First-principles data

formula & system & method & remark & defect segregation energy with respect to bulk MoSi$_2$ (negative = bound) [eV] \\
\hline
diffusion of the Si vacancy along the coincidence interface of tetragonal MoSi2(110) with N-terminated wurtzite AlN(000-1) & 4:9 surface unit cells, twist angle 0.1°, in-plane strain in AlN of -2.8% and -3.1% & r²SCAN & this method missed its lab check; an idealized interface & -1.51 \\
diffusion of the Si vacancy along the coincidence interface of tetragonal MoSi2(110) with β-Si3N4(0001) & matched at 3:1 surface cells, rotated by 29.9°, Si3N4 strained by 3.1% and 2.8% & r²SCAN & this method missed its lab check; an idealized interface & -0.78 \\
diffusion of the Si self-interstitial along the coincidence interface of tetragonal MoSi2(110) with Ru(0001) & 7:19 surface unit cells, twist angle 4.2°, in-plane strain in Ru of 1.6% and 1.3% & GGA-PBEsol & the same calculation in r2SCAN missed its lab check; an idealized interface; metastable, as the host can rebuild around the defect; the defect probably lies lower away from the interface & -3.37 \\
diffusion of the Si vacancy along the (211) twin boundary in C11b MoSi2 & - & RPBE & not checked against measurements & -1.16 \\
diffusion of the Si vacancy along the coincidence interface of tetragonal MoSi2(110) with Si-terminated 3C-SiC(111) & matched at 4:9 surface cells, rotated by 0.1°, SiC strained by -2% and -2.3% & r²SCAN & this method missed its lab check; an idealized interface & -1.20 \\